bare α-Al2O3(0001), band of the antisymmetric Si-C stretch of CH3 bonded to Si (mixed with the rock of CH3 bonded to Si; the lower in wavenumber of 2 such; one mode per cell) at the reacting site after the step SiMe2(NMe2)2 → SiMe2(NMe2)* + NMe2*, 1.4 nm² cell | DFT-PBEsol (remark: such values missed their lab check in r2SCAN+rVV10; other bonds also changed, which the equation doesn't show; the product may have lower forms) | harmonic wavenumber 680 cm-1
NH4⁺-assisted cleavage by F⁻ of the Si–Ge bond in a SiH(OH)2-GeH3 cluster representing SiGe in water, explicit solvation by 3 extra waters, 1 molar etchant in preassociated form, associative channel | ωB97M-V/C-PCM//B3LYP-D4 (remark: this method missed its lab check; ωB97M-V's barriers for Ge and SiGe are far above those from measured etch rates) | Gibbs energy barrier at 25 °C (largest rise from the reactants or any minimum reached first) 32.4 kJ/mol | log10 of the Eyring rate per bond in s⁻¹ (25 °C, 1 mol/L of preassociated etchant) 7.1
monoclinic HfO2 (space group P21/c), Si on Hf's site next to Y on Hf's site, charge 0, spin 1/2, about C1 symmetry, nucleus: Y with 7 O at 2.14 to 2.77 Å, part of the defect, 4.58 Å from the atom with the most spin | DFT-HSE06 (remark: a lower, rearranged state exists) | net spin on the atom (in its Voronoi cell) 0.003 electrons | net p spin on the atom (in its PAW sphere) 0.003 electrons
InN:S (P6₃mc) with [S] = 8.9×10²⁰ cm⁻³ (2.78% of N sites), without spin-orbit coupling, periodic arrangement of neutral dopant atoms, undoped bulk r2SCAN cell dimensions | LAK on r2SCAN geometries (remark: not checked against measurements) | band velocity relative to the undoped band's (corrected for the array's band folding, at the Fermi surface) 1 | spectral weight kept by the unfolded band (at the Fermi surface) 98 % | share of the band on S (at the Fermi surface) 0.9 % | share of the band on the replaced atom before doping (at the Fermi surface) 1.6 %
amorphous In-Zn oxide (In:Zn = 1:2), In atom (bonded to 5 O; 3.12 Å from the defect) at an O vacancy holding one H (charge -1; as H on metal; the missing O was bonded to 2 In and 2 Zn; nearest metals In at 1.9 Å, Zn at 2.1 Å, Zn at 2.1 Å, In at 2.2 Å and Zn at 3.5 Å) | HSE06 on r2SCAN geometries (remark: such values missed their lab check, which had only other elements; a learned potential made the glass; it may ionize in a larger cell; metals trap two of the electrons, and in HSE06 such forms are almost never as stable as charge +1) | quadrupole coupling C_Q of ¹¹⁵In 146 MHz
4H-SiC (space group P63mc), Ti on Si's site next to interstitial N, in its lowest form at each charge | DFT-HSE06 (remark: the spin is unsure; not checked against measurements) | change in formation energy at a hydrostatic volume change of -1.5% (charge +1, Fermi level at the valence band top) 301 meV | change in formation energy at a hydrostatic volume change of +1.5% (charge +1, Fermi level at the valence band top) -292 meV | change in formation energy at -2% biaxial strain in the (001) plane (charge +1, Fermi level at the valence band top) 466 meV | change in formation energy at -1% strain under uniaxial stress along [100] in the most favourable orientation (charge +1, Fermi level at the valence band top) 127 meV | change in formation energy at +1% strain under uniaxial stress along [100] in the most favourable orientation (charge +1, Fermi level at the valence band top) -56 meV
monoclinic Ga2O3, manganese-for-gallium substitution, charge -1, spin 5/2, on the Ga site with 6 O at a mean 2.00 Å, about Cs symmetry, nucleus: Ga with 4 O at 1.84 Å, 3.49 Å from the atom with the most spin, mean of 2 alike | DFT-HSE06 | quadrupole coupling eQVzz/h of ⁶⁹Ga -15.5 MHz | field-gradient asymmetry η 0.75 | net spin on the atom (in its Voronoi cell) 0.002 electrons | net s spin on the atom (in its PAW sphere) 0.001 electrons | net p spin on the atom (in its PAW sphere) 0.001 electrons
O vacancy with added 2 F near the interface of SiO2 on Si(001) (model 2), d_int = 1.4 Å (in a-SiO2, from interface #1) | DFT-r2SCAN (remark: one site in one model; shallow levels aren't counted) | stable charge across the gap of Si 0.00 e
the aqueous cleavage of the Hf-O bond of Hf(OH)2F-OHf(OH)3 (a cluster model of HfO2) by H3PO4, 3 further explicit waters, etchant at 1 mol/L, a path on which the metal first binds the new group | LC-ωPBE-D3(BJ)/SMD//B3LYP-D4 (remark: this method missed its lab check; includes the metal's uptake of water; the metal may hold too few waters; forms with a further bridge, which can be much lower, were left out) | Gibbs energy of the product complex relative to the separated reactants (25 °C) -126.7 kJ/mol
Al3Sc (space group Pm-3m), randomly placed W atoms on Al sites, defect-to-lattice-site ratio 12.0:100, corresponding to 16% of the aluminum positions | DFT-PBEsol | root-mean-square displacement of the atoms from their lattice sites 0.10 Å | largest principal strain against the perfect crystal at equal volume (in any cell, uncertain by up to 2 points) 0.5 %
Ta(NtBu)(NEt2)3 adsorbed on bare Pd(111), molecular adsorption, coverage 0.61 nm⁻² | vdW-DF2 | shortest bond from adsorbate Ta to surface Pd 2.94 Å
IrH(CO)4 adsorbed on the Ir(111) surface precovered with 5.8 × 10^14 NH/cm², slab area 1.03 × 10⁻¹⁴ cm² per cell | r2SCAN+rVV10//rev-vdW-DF2 (remark: the same calculation in rev-vdW-DF2 missed its lab check on clean surfaces; the layer rearranges into a higher form than its reference, and a lower one may exist; an adsorbed state may be short-lived) | adsorption energy (negative if bound) -3.38 eV
aqueous cleavage of the Si-O bond of Si-OH at a corner of the cube Si8O12, whose other corners bear H (a cluster model of SiO2) by water (helped by H3PO4), associative pathway, 3 additional explicit waters, etchant concentration 1 mol/L | LC-ωPBE-D3(BJ)/SMD//B3LYP-D4 (remark: this method missed its lab check) | Gibbs energy barrier at 25 °C (largest rise from the reactants or any minimum reached first) 78.7 kJ/mol | log10 of the Eyring rate per bond in s⁻¹ (25 °C, 1 mol/L of etchant) -1.0
ZnO, silicon–copper defect pair (Si_Zn–Cu_Zn), charge +2, spin 1/2, about C1 symmetry, nucleus: O with 1 Cu at 1.89 Å and 3 Zn at 1.95 to 2.03 Å, 1.89 Å from the atom with the most spin | DFT-HSE06 | net p spin on the atom (in its PAW sphere) 0.050 electrons
ZrSiO4 (space group I41/amd), vacancy–lanthanum defect pair (V_O–La_Zr), charge +1, atom: Zr with 7 O at 2.05 to 2.41 Å, 2.5 Å from the defect | PBEsol ΔSCF on r2SCAN geometries (remark: such values missed their lab check, which had only other elements) | core-level Zr 3d binding-energy shift (relative to the perfect crystal) 0.47 eV
Ni at the Σ7 (321)[-111] symmetric tilt grain boundary in fcc Rh, substituting for Rh, 1.23 solute atoms per nm² | LDA + Landauer transport (remark: the same calculation in r2SCAN missed its lab check on pure metals' clean boundaries; what a magnetic solute adds depends strongly on the functional; the functionals differ on the solute's moment; may not be converged; its magnetic state is unsure) | specific resistance of one spin channel alone (spin up) 0.986 fΩ m² | specific resistance of one spin channel alone (spin down) 0.986 fΩ m²
antiparallel bilayer of CdI2-type ZnBr2 on SnSe2 with its upper layer shifted 1/6 of the cell's long diagonal from AbC CbA stacking, upper-case anion and lower-case cation sites, lettered from below, strained to a common lattice, AbC AcB located at 1/3 | r2SCAN+rVV10 (remark: not checked against measurements) | energy relative to AbC AcB stacking 39.42 meV per unit cell | interlayer spacing between the facing atomic planes 3.617 Å | electrostatic potential step (vacuum above minus below) 62.2 mV
elementary step CH3CH2I* → CH2CH2I* + H* on CH2CHCHCH2-covered Mo(110) with 1.8 preadsorbed CH2CHCHCH2 per nm², slab area 1.12 × 10⁻¹⁴ cm² per cell | r2SCAN+rVV10//rev-vdW-DF2 (remark: the same calculation in rev-vdW-DF2 missed its lab check on clean surfaces' barriers; an adsorbed state may be short-lived; the layer has a lower arrangement that the search missed; the saddle is mainly another motion than the bond's breaking; further bonds break past the saddle) | reverse activation barrier from the separately adsorbed products 0.78 eV
amorphous indium-gallium oxide (1:2 In:Ga), Ga atom (bonded to 5 O; 3.94 Å from the defect) at an O vacancy (charge 0; the missing O was bonded to 3 Ga; nearest metals Ga at 1.6 Å, Ga at 2.0 Å, Ga at 2.1 Å, In at 3.3 Å and Ga at 3.4 Å) | DFT-r2SCAN (remark: not checked against measurements; a learned potential made the glass; includes a lasting rearrangement of the glass; with the core hole its sign may differ) | initial-state Ga 1s binding-energy shift (relative to its element's mean in the defect-free film) 0.05 eV | initial-state Ga 1s binding-energy shift (relative to the same atom without the defect) 0.21 eV
CaO (space group Fm-3m), stretched along [111], otherwise unconstrained | DFT-r2SCAN | transverse strain (along [1-10], at 1% tensile strain) -0.2 % | transverse strain (along [1-10], at 2.5% tensile strain) -0.5 % | transverse strain (along [1-10], at 5% tensile strain) -0.9 % | transverse strain (along [1-10], at 7.5% tensile strain) -1.3 % | transverse strain (along [1-10], at 10% tensile strain) -1.5 % | transverse strain (along [1-10], at 12.5% tensile strain) -1.7 %
thermal ALD of Mo5Si3 on Si-terminated Mo5Si3(110) from MoCl4, then Si2Cl6, then H2, doses: 10 Pa for 2 s then 100 Pa for 10 s then 100 Pa for 10 s, with 5 s purges | a mean-field microkinetic model on RPBE//rev-vdW-DF2 (worse than guessing on published processes) (remark: this model missed its lab check; depends on steps whose barriers are unknown; some by-products' volatility is assumed; etching; that may be false, as this functional puts deposition too far uphill) | net Mo growth per cycle (400 °C) -0.28 atoms/nm² | net Si growth per cycle (400 °C) -0.17 atoms/nm²
polar o-Hf0.5Zr0.5O2 with 12.5% of the cations replaced by Ho and 3.12% of the O sites left vacant as compensation, zero external stress, one Hf14Zr14Ho4O62 SQS supercell, one domain, index 1 for the long axis and 3 for the polar axis, pointing along P relative to fluorite | DFT-HSE06 (remark: not checked against measurements; functionals disagree widely) | piezoelectric constant d33 -0.4 pm/V | piezoelectric constant d33,f of a clamped film (along c) -1.00 pm/V
a-In–Ga–Zn–O with cation ratio In:Ga:Zn = 2:1:3, O atom (bonded to 1 In and 3 Zn; 3.36 Å from the defect) at an O vacancy holding one H (charge +1; as H on metal; the missing O was bonded to 1 In and 2 Zn; nearest metals Zn at 1.8 Å, In at 2.0 Å, Zn at 2.6 Å, Zn at 3.4 Å and Zn at 3.4 Å) | LAK on r2SCAN geometries (remark: such values missed their lab check; a learned potential made the glass) | quadrupole coupling C_Q of ¹⁷O 2.58 MHz
monolayer AgLaP2S6 in the CuInP2S6 structure, relaxed from a polar start, dipole pointing down | PBEsol with spin-orbit coupling (remark: not checked against measurements) | valence band maximum relative to the vacuum above (at M) -6.347 eV | conduction band minimum relative to the vacuum above (at K) -4.024 eV
isolated H2O molecule on free-standing 1L h-BN with a 4-atom pore formed by removing one N and its three nearest neighbours, whose 6 rim atoms are each bonded to one H, at the TS for diffusion through the layer | r2SCAN+rVV10 | harmonic wavenumber of the guest with the sheet held still (7th highest mode) 348 cm-1 | harmonic wavenumber of the guest with the sheet held still (8th highest mode) 280 cm-1 | imaginary wavenumber along the path with the sheet held still 104 cm-1
cleavage by aqueous HF of the Ge–N bond in a GeF3-NHGe(OH)3 cluster modeling the oxidized surface of germanium nitride, 3 additional explicit water molecules, 1 M etchant, associative pathway, not the lowest path found | ωB97M-V/C-PCM//B3LYP-D4 (remark: this method missed its lab check) | Gibbs energy barrier at 25 °C (largest rise from the reactants or any minimum reached first) 50.3 kJ/mol
gaseous BMe2(Me-amd), name: (N,N'-dimethylacetamidinato)dimethylborane | binary-encounter-Bethe (BEB) theory on G0W0 levels//ωB97X-D3(BJ) (remark: this method missed its lab check) | peak total electron-impact ionization cross section 24.6 Å²
ZrO2 with the monoclinic P21/c structure and dual cation substitution by La (9.38%) and V (9.38%), cell and ions relaxed to zero stress, single Zr26La3V3O64 SQS cell | r2SCAN+rVV10 | mean Bader charge of La 2.14 e | mean Bader charge of Zr 2.68 e | mean Bader charge of V 2.35 e | mean Bader charge of O -1.30 e
bare rutile SnO2(110), ordered monolayer of the carboxylic acid C12H22O2 (R-COOH → RCOO* + H*, R = undec-10-enyl, H* on a surface anion), 4.66 molecules/nm², 2 per cell | BEEF-vdW on rev-vdW-DF2 geometries (remark: this kind of calculation missed its lab check; sensitive to the slab's thickness; such changes were mostly too negative; not every molecule is bonded to the surface; protons moved, so the layer isn't quite the equation's product) | change in work function on coating (the step in the vacuum level, with no band bending) -1.72 eV
amorphous HfO2 on amorphous InGaZn4O7, Hf atom (bonded to 5 O at 1.98 to 2.05 Å; 2.9 Å from the defect's centre; 1.2 Å into the amorphous HfO2 from the interface) at an O vacancy with added 2 H (charge +4; 1.0 Å into the amorphous InGaZn4O7 from the interface) in a stack | DFT-HSE06 (remark: one small model of the interface; includes a wider rearrangement of the stack; the passivant doesn't stay bonded at the defect) | intrinsic-atomic-orbital (IAO) charge of Hf (ground state) 1.45 e
bare (010) surface of NiSi (space group Pnma, b < a and b < c), C atom (in C4H9S; bonded to 2 H and 2 C; one of 2 alike) of reacted BuSH (split into C4H9S (on Si) and H (on Si)), adsorbed at an areal density of 0.89/nm² | r2SCAN+rVV10 (remark: the thin slab distorts; the surface is metastable, as it has a lower form; other products may be lower) | bond length C-H 1.10 Å | shortest bond length C-C 1.52 Å | longest bond length C-C 1.53 Å | height above the adsorbate-free surface's top heavy atom 4.0 Å
(100) surface of Si0.5Ge0.5 with each dimer capped by OH at silicon and H at germanium, the groups alternating sides along the row, surface O atom (bonded to Si, and to Si of the adsorbate; level with the adsorbate-free surface's top heavy atom) beside the adsorbed product of the step O-H* + Si2Cl6 → O-Si(SiCl3)Cl2* + HCl (SiCl3 = trichlorosilyl), adsorbed at an areal density of 0.82/nm² | r2SCAN on r2SCAN+rVV10 geometries (remark: one random arrangement of the alloy; the product may have lower forms) | Bader charge of O (ground state) -1.64 e | Bader charge of O (with the core hole, counting its charge) -0.96 e